TmPdGa2 in Cmcm; r2SCAN; stiffness coefficient c44 67.9 GPa; stiffness coefficient c55 85.0 GPa; stiffness coefficient c66 42.1 GPa
europium hydride chloride in P4/nmm, tetragonal; r2SCAN; electron effective mass m* 0.64 m_0
Heusler MnCo2Ge; r2SCAN; Ge 4p electron count per atom (filled states) 3.3; centroid of the occupied Ge 4p PDOS (E_F = 0) -4.65 eV
manganese cobalt zinc carbide (MnCo2ZnC) in P4/mmm, tetragonal; r2SCAN; average QTAIM charge of Mn 0.81 e; average QTAIM charge of Co 0.27 e; average QTAIM charge of Zn 0.02 e; average QTAIM charge of C -1.37 e
intermetallic Fe5Ir6Ga in Cmmm, orthorhombic; r2SCAN; Fe-3d N(E_F) per eV per Fe atom 0.26; Ir-5d N(E_F) per eV per Ir atom 0.25; Ga-4s N(E_F) per eV per Ga atom 0.004; Ga-4p N(E_F) per eV per Ga atom 0.018
intermetallic Sr2RhCu3Ga4 in P-4m2, tetragonal; r2SCAN; interband part of Im ε(ω) at a photon energy of 0.5 eV 61; interband part of Im ε(ω) at a photon energy of 0.75 eV 52; interband part of Im ε(ω) at a photon energy of 1 eV 38; interband part of Im ε(ω) at a photon energy of 1.25 eV 29; interband part of Im ε(ω) at a photon energy of 1.5 eV 24; interband part of Im ε(ω) at a photon energy of 2 eV 13
intermetallic Ba3Au4Al4 in I-43m, cubic; r2SCAN; average QTAIM charge of Ba 1.24 e; average QTAIM charge of Au -2.31 e; average QTAIM charge of Al 1.38 e
Sr6TeSe3S2 in C2/m; r²SCAN+rVV10; hydrostatic pressure coefficient of the energy gap -58.5 meV/GPa; computed dE_g/d ln V 2.71 eV; computed volume deformation potential of the minimum direct band gap 2.61 eV; B 46.4 GPa
intermetallic Hf3Co in Cmcm, orthorhombic; r2SCAN (remark: metallic, and in good metals electrons carry most of the heat); K/G 2.94; longitudinal sound velocity v_L 3.66 km/s; transverse speed of sound 1.77 km/s; average speed of sound 1.99 km/s; Debye temp. 221 K; minimum lattice thermal conductivity 0.56 W/m·K
iridium(III) sulfate in R-3, rhombohedral; r2SCAN; energy above the convex hull 0.0 meV atom⁻¹; cohesive energy 4.46 eV per atom; mass per unit volume 5.22 g/cm^3; ΔH_f (incl. SOC) -1.106 eV per atom
C12H15N3O7S in P2_1, monoclinic; r²SCAN+rVV10; m*_DOS (electrons) 9.7 m_0; N_C (300 K) 7.6e+20 cm⁻³; energy offset of the second conduction band from the first 0.00 eV; m_h 18 m_0; valence-band density-of-states effective mass 15 m_0; N_v at 300 K 1.5e+21 cm⁻³
ZrCu in Cm; r2SCAN; plasma frequency 2.37 eV; Fermi velocity v_F (rms) 2.05 ×10⁵ m/s; resistivity–mean free path product (ρλ) 19.1 ×10⁻¹⁶ Ω m²; lowest plasma frequency ω_p 2.14 eV; largest principal value of ω_p 2.57 eV; resistivity × MFP along the best axis 16.4 ×10⁻¹⁶ Ω m²